Computed values

[rev-vdW-DF2] HI(ads) → H(ads) + I(ads) over Ru(0001) at 2.9 nm⁻² PF3 precoverage, periodic surface cell of 1.02 square nanometres (remark: the saddle is mainly another motion than the bond's breaking): I-H distance in the transition state (breaking bond) = 1.70 Å, magnitude of the transition state's imaginary frequency (rigid slab) = 249 cm-1, net Bader charge on the adsorbate in the transition state = 0.23 e, zero-point correction to the forward barrier = -0.03 eV